Calculated properties

| Crystal | Symmetry | Functional | Result |
|---|---|---|---|
| Co3Ni4Ir2 | C2/m | r²SCAN | Co 3d orbital occupancy per atom 7.7; DOS-weighted average of E − EF over occupied Co 3d states -2.93 eV; Ni 3d orbital occupancy per atom 8.8; DOS-weighted average of E − EF over occupied Ni 3d states -2.36 eV; Ir 5d orbital occupancy per atom 8.1; DOS-weighted average of E − EF over occupied Ir 5d states -3.59 eV |
| triclinic Sc(NH₃)Cl₃ | No. 2 | r2SCAN+rVV10 | Sc 3d orbital occupancy per atom 1.3; band center ε_3d − E_VBM of occupied Sc states -1.84 eV; N 2p orbital occupancy per atom 4.3; band center ε_2p − E_VBM of occupied N states -4.30 eV; H 1s orbital occupancy per atom 0.4; band center ε_1s − E_VBM of occupied H states -5.60 eV |
| tetragonal CsRbEu₂Sb₂ | No. 99 | r2SCAN+rVV10 | Cs 5p orbital occupancy per atom 5.9; band center ε_5p − E_VBM of occupied Cs states -10.27 eV; Rb 4p orbital occupancy per atom 6.0; band center ε_4p − E_VBM of occupied Rb states -13.01 eV; Eu 5d orbital occupancy per atom 1.4; Eu 4f orbital occupancy per atom 6.9 |
| tetragonal CaCoRhGe₂ | No. 119 | r²SCAN | Ge 4p orbital occupancy per atom 3.1; DOS-weighted average of E − EF over occupied Ge 4p states -3.50 eV |
| orthorhombic Hf₂Zr₃In₃ | No. 71 | r²SCAN | Hf 5d orbital occupancy per atom 3.0; DOS-weighted average of E − EF over occupied Hf 5d states -1.48 eV; Zr 4d orbital occupancy per atom 3.1; DOS-weighted average of E − EF over occupied Zr 4d states -1.54 eV; In 5s orbital occupancy per atom 1.1; DOS-weighted average of E − EF over occupied In 5s states -6.12 eV |
| Ba2Cu2ThS5 | C2/m | r²SCAN | Ba 5p orbital occupancy per atom 6.0; band center ε_5p − E_VBM of occupied Ba states -12.89 eV; Cu 3d orbital occupancy per atom 9.7; band center ε_3d − E_VBM of occupied Cu states -1.85 eV; Th 6d orbital occupancy per atom 2.4; Th 5f orbital occupancy per atom 0.7 |
| tetragonal Zr₂Co₂Ag | No. 127 | r²SCAN | Zr 4d orbital occupancy per atom 3.2; DOS-weighted average of E − EF over occupied Zr 4d states -2.21 eV; Co 3d orbital occupancy per atom 7.8; DOS-weighted average of E − EF over occupied Co 3d states -2.22 eV; Ag 4d orbital occupancy per atom 9.7; DOS-weighted average of E − EF over occupied Ag 4d states -5.24 eV |
| monoclinic Rb₂Ce₂ScS₆ | No. 12 | r2SCAN+rVV10 | S 3p orbital occupancy per atom 4.8; DOS-weighted average of E − EF over occupied S 3p states -2.50 eV |